[r²SCAN+rVV10] TaO₂I (Cmcm): average volume per atom = 19.0 Å3/atom
[r2SCAN] ZrTi3Be2B2 (Pmm2): net magnetic moment μ = 0.00 μB/atom
[r2SCAN] Ca4La3Au3 (P63mc): density ρ = 5.99 g/cc, E_hull (compound itself excluded from the hull) = 43 meV/atom, atomisation energy per atom = 3.58 eV per atom, DOS(EF) = 1.41 per eV per atom
[r²SCAN+U fit to orders] KFe2OF5 (Immm): magnon bandwidth from energy mapping = 92 meV, Weiss temperature θ from a fit to spin-configuration energies = -1007 K, spin-wave velocity (total-energy mapping) = 32.2 km/s, Néel temperature in the mean-field approximation from a fit to the energies of magnetic configurations = 954 K